DFT results

| formula | symmetry | system | method | remark | result | measured |
|---|---|---|---|---|---|---|
| W2ZrHfGe2 | I4mm | on the lattice of HfZrV2Ge2 | r2SCAN meta-GGA | - | mean nearest-neighbour distance 2.672 Å; mean bond length between the W site and its 8 nearest neighbours 2.661 Å | - |
| In5GaP4Sb2 | C222 | -0.5% uniaxial strain along [010] | HSE06 hybrid DFT | - | calculated smallest direct gap 0.705 eV; ΔE vs. the undeformed cell 0.122 meV/atom; σ (uniaxial, tension positive) -0.286 GPa | - |
| BiLaO2Te | I4mm | - | DFT (PBEsol) | - | atomic volume 20.6 Å^3/atom | - |
| In2BiSbTe6 | Cm | - | BEEF-vdW | - | atomic volume 35.1 Å^3/atom | - |
| NiHfSrAs2 | I-4m2 | - | r2SCAN meta-GGA | without LO-TO splitting | highest phonon wavenumber at q = 0 (without LO–TO splitting) 242 cm⁻¹ | - |
| RuMn3Sc2Si4 | C222 | - | DFT (PBEsol) | doubtful: it relaxed to a cell whose proportions differ from the given one's by over 8% | bulk elastic modulus 157 GPa | - |
| NaLi2F3 | I4/mmm | - | r2SCAN meta-GGA | - | E_f -2.98 eV atom⁻¹ | - |
| CsClF6 | R-3 | -1.6% biaxial strain in the (0001) plane | DFT-LDA | - | calculated smallest direct gap 3.426 eV | - |
| As4SeS | P-1 | - | r2SCAN+rVV10 | doubtful: the gap is so narrow that the bands may be inverted | me* 0.18 m0 | - |
| Ru4Mo3Ti | P-6m2 | - | DFT (PBEsol) | - | atomic volume 14.3 Å^3/atom | - |
| ScZrLa2Ge2 | Immm | - | DFT (PBEsol) | - | bulk elastic modulus 66 GPa | - |
| eta-AuSn4 | Ccce | +3% uniaxial strain along [100], other dimensions held | r2SCAN meta-GGA | - | calculated band gap 0.00 eV | - |
| CuSr2 | Pnnm | - | HISS | - | atomic volume 42.2 Å^3/atom | - |
| SnBa2F8 | C2/m | - | PET-MAD-S 1.6 (machine-learned potential) | - | bulk elastic modulus 49 GPa | - |
| FeVO3 | R3c | - | r2SCAN meta-GGA | doubtful: the result may have an error that comes from the set-up or the analysis | ω_max(Γ) of the simulation cell 534.8 cm⁻¹ | - |
| FeVNb2Ti2 | C2/m | - | AM05 | - | density of states N(E) averaged over approximately EF ± 0.4 eV 0.989 states/eV per atom | - |
| PtZrHfS6 | P3m1 | - | rVV10 | - | mh* (harmonic average over directions) 0.858 m0; polycrystalline shear modulus in the Voigt-Reuss-Hill approximation 27.89 GPa; VRH Young's modulus 68.94 GPa; elastic stiffness constant C11 148.8 GPa; elastic stiffness constant C12 34.49 GPa | - |
| La3PS2 | C2/m | - | r2SCAN+D4 | - | density of states N(E) averaged over approximately EF ± 0.4 eV 0.444 states/eV per atom | - |
| YInO3 (yttrium indate) | Pnma | - | DFT (PBEsol) | - | total (electronic + ionic) dielectric constant 37.4 | YInO3 (hexagonal, P63cm): static permittivity 10 (298 K, impedance analysis) |
| MnBaSb | P4/nmm | - | HSE06 hybrid DFT | not the ground state | bulk elastic modulus 36 GPa | - |
| ZnSiF6 (zinc fluosilicate) | R-3 | - | AM05 | - | atomic volume 10.8 Å^3/atom | - |
| SnAl2Si3O11 | P1 | - | SCAN+rVV10 | - | me* 0.69 m0 | - |
| Ba2Cd2P2O | I4/mmm | - | DFT (PBEsol) | - | bulk elastic modulus 51 GPa | - |
| ZnBr3 | C2 | - | DFT (PBEsol) | - | mh* (harmonic average over directions) 1.891 m0; polycrystalline shear modulus in the Voigt-Reuss-Hill approximation 3.99 GPa; VRH Young's modulus 9.51 GPa; Poisson's ratio (Voigt–Reuss–Hill average) 0.192; polycrystalline longitudinal sound velocity 1.643 km s⁻¹ | - |